Q: What does mBEEF give for Sc4NiPt2Pd (R-3m, #166)?
A: The electronic DOS in a window of about ±0.2 eV centered on the Fermi energy is 0.598 states/eV per atom.

Task: estimate the WC result for a freestanding sheet of LiC12.
Answer: electronic DOS in a window of about ±0.2 eV centered on the Fermi energy 0.169 states/eV per atom

Q: What does DFT-PBEsol give for BaIrGa2 (Cmcm, #63) (remark: doubtful)?
A: The electronic DOS in a window of about ±0.2 eV centered on the Fermi energy is 0.511 states/eV per atom.

Task: estimate the DFT-PBEsol result for LaCoGe (I4_1md, #109).
Answer: electronic DOS in a window of about ±0.2 eV centered on the Fermi energy 0.824 states/eV per atom, G_VRH 27.24 GPa, Hill-averaged Young's modulus 75.01 GPa, elastic stiffness constant C11 151.3 GPa, elastic stiffness constant C12 61.24 GPa and elastic stiffness constant C13 85.91 GPa

Task: estimate the rev-vdW-DF2 result for MoHf2Se3Te3 (P3m1).
Answer: electronic DOS in a window of about ±0.2 eV centered on the Fermi energy 0.298 states/eV per atom

Q: What does rev-vdW-DF2 give for TiMn2Te6 (P-3m1, #164)?
A: The electronic DOS in a window of about ±0.2 eV centered on the Fermi energy is 0.703 states/eV per atom, the spin polarization ratio near the Fermi energy is -20.99 %, the maximum site-projected spin moment is 2.809 μ_B, the magneto-crystalline anisotropy energy per atom (positive values indicate an easy axis) is 0.395 meV atom⁻¹, the MCA energy density (+ easy axis, − easy plane) is 2.486 MJ/m³ and the M_orb for the most magnetic atomic species is 0.074 μ_B.

Q: What does DFT-r2SCAN give for Ta2In3 (P4/m, #83)?
A: The electronic DOS in a window of about ±0.2 eV centered on the Fermi energy is 0.545 states/eV per atom, the G_VRH is 47.25 GPa, the Hill-averaged Young's modulus is 126.0 GPa, the elastic stiffness constant C11 is 192.1 GPa, the elastic stiffness constant C12 is 98.88 GPa and the elastic stiffness constant C13 is 94.30 GPa.

Task: estimate the LAK result for NbSn2Se6 (C2/m).
Answer: electronic DOS in a window of about ±0.2 eV centered on the Fermi energy 0.193 states/eV per atom

Q: What does DFT-r2SCAN give for Zr3O (R-3c) (+2.25% uniaxial strain along [11-20])?
A: The electronic DOS in a window of about ±0.2 eV centered on the Fermi energy is 0.400 states/eV per atom, the energy difference ΔE with respect to the unstrained lattice is 4.100 meV atom⁻¹ and the tension-positive uniaxial stress is 3.250 GPa.

Task: estimate the optB88-vdW result for Hf3Te2 (I4/mmm, #139) (+2.25% axial strain in the [100] direction).
Answer: electronic DOS in a window of about ±0.2 eV centered on the Fermi energy 0.463 states/eV per atom

Q: What does DFT-PBEsol give for Hf3PAs (Cmcm, #63)?
A: The electronic DOS in a window of about ±0.2 eV centered on the Fermi energy is 0.472 states/eV per atom, the G_VRH is 48.46 GPa, the Hill-averaged Young's modulus is 130.6 GPa, the Hill-averaged Poisson ratio is 0.347, the longitudinal sound velocity vl (polycrystalline) is 4.290 km/s and the speed of sound (shear waves, polycrystal) is 2.077 km/s.

Q: What does HSE12s+SOC give for Ni5CdP (P4/mmm, #123) (at the lattice parameters of Ni5InP)?
A: The electronic DOS in a window of about ±0.2 eV centered on the Fermi energy is 0.362 states/eV per atom.